Simulation summary

With r2SCAN+rVV10//rev-vdW-DF2, we obtain for COOH adsorbed on the Ru(0001) surface with 1.9 preadsorbed EtCp ligands per nm² (periodic surface cell of 1.59 square nanometres) (remark: the same calculation in rev-vdW-DF2 missed its lab check on clean surfaces; the clean surface's cell may differ in width) a ΔE_ads relative to the clean surface (positive = weaker adsorption) of -0.01 eV. With rev-vdW-DF2, we obtain for MoO2I on O-precovered Mo(110) (6.2 O/nm²) (periodic surface cell of 1.12 square nanometres) (remark: this method missed its lab check on clean surfaces; the layer rearranges into a higher form than its reference, and a lower one may exist; a bond is so stretched that an adsorbate may be little more than its pieces; an adsorbed state may be short-lived) a ΔE_ads relative to the clean surface (positive = weaker adsorption) of 1.60 eV. Calculations on the H adatom on Si-terminated C54-TiSi2(111) with 15.4 preadsorbed Si atoms per nm² (periodic surface cell of 1.82 square nanometres) with optB88-vdW//rev-vdW-DF2 (remark: the same calculation in rev-vdW-DF2 missed its lab check on clean surfaces; the surface itself rearranges; the layer rearranges into a lower form than its reference; the layer is metastable; the clean surface's cell may differ in width) yield a ΔE_ads relative to the clean surface (positive = weaker adsorption) of -0.48 eV. With r2SCAN+rVV10//rev-vdW-DF2, we obtain for an adsorbed N atom on the Si-terminated CoSi2(111) surface precovered with 5.4 SiCl/nm² (periodic surface cell of 1.12 square nanometres) (remark: the same calculation in rev-vdW-DF2 missed its lab check on clean surfaces; the surface itself rearranges) a ΔE_ads relative to the clean surface (positive = weaker adsorption) of 0.74 eV. Calculations on Co(CH2CHCH2)(CO)2 adsorbed on the CO-precovered (3.8 nm⁻²), Co/Si-terminated CoSi(100) surface (periodic surface cell of 1.56 square nanometres) with rev-vdW-DF2 (remark: this method missed its lab check on clean surfaces; an adsorbed state may be short-lived; the clean surface's cell may differ in width) yield a ΔE_ads relative to the clean surface (positive = weaker adsorption) of -0.07 eV. With rev-vdW-DF2, we obtain for Al(C2H5)3 adsorbed on the Cl-precovered (6.4 nm⁻²), Al/Ni-terminated NiAl(110) surface (periodic surface cell of 0.94 square nanometres) (remark: this method missed its lab check on clean surfaces; the layer rearranges into a higher form than its reference, and a lower one may exist; it may split as it lands; the search may have missed a lower arrangement of the layer; it binds differently on the clean surface) a ΔE_ads relative to the clean surface (positive = weaker adsorption) of 0.43 eV. With r2SCAN+rVV10//rev-vdW-DF2, we obtain for Al(CH3)3 adsorbed on Al-terminated θ-CuAl2(001) precovered with 1.6 dmap per nm² (1.83 nm² cell, dmap: 1-dimethylamino-2-propoxide) (remark: the same calculation in rev-vdW-DF2 missed its lab check on clean surfaces; the clean surface's cell may differ in width) a ΔE_ads relative to the clean surface (positive = weaker adsorption) of 0.22 eV. With rev-vdW-DF2, we obtain for CHOH adsorbed on Rh(211) precovered with 1.7 hfac per nm² (1.78 nm² cell, hfac: hexafluoroacetylacetonate) (remark: this method missed its lab check on clean surfaces; an adsorbed state may be short-lived; the search may have missed a lower arrangement of the layer; the clean surface's cell may differ in width) a ΔE_ads relative to the clean surface (positive = weaker adsorption) of 0.08 eV. Calculations on HCl on I-precovered Ir(111) (5.8 I/nm²) (periodic surface cell of 1.03 square nanometres) with optB88-vdW//rev-vdW-DF2 (remark: the same calculation in rev-vdW-DF2 missed its lab check on clean surfaces; it binds differently on the clean surface) yield a ΔE_ads relative to the clean surface (positive = weaker adsorption) of -0.23 eV. With r2SCAN+rVV10//rev-vdW-DF2, we obtain for MoCl5 adsorbed on Si-terminated tetragonal MoSi2(112) precovered with 16.9 Si per nm² (1.24 nm² cell) (remark: the same calculation in rev-vdW-DF2 missed its lab check on clean surfaces; the surface itself rearranges; the layer rearranges into a lower form than its reference; an adsorbed state may be short-lived; the layer has a lower arrangement that the search missed) a ΔE_ads relative to the clean surface (positive = weaker adsorption) of -0.08 eV. With optB88-vdW//rev-vdW-DF2, we obtain for AlH3(N(CH3)3) adsorbed on Al-terminated RuAl(100) precovered with 2.5 acac per nm² (1.61 nm² cell, acac: acetylacetonate) (remark: the same calculation in rev-vdW-DF2 missed its lab check on clean surfaces; the clean surface's cell may differ in width) a ΔE_ads relative to the clean surface (positive = weaker adsorption) of 0.20 eV.